Computed values

| compound | symmetry | case | functional | result |
|---|---|---|---|---|
| Cd4TeSe3 | #215 | H at an interstitial site (H_i) | r2SCAN+rVV10 | volume change on inserting one H atom 20.8 Å3; total magnetic moment of the cell with one extra H atom relative to the pristine cell 0.00 μB |
| Hg7Zn24SnSe32 | #8 | - | HSEsol | heat of formation -0.70 eV per atom |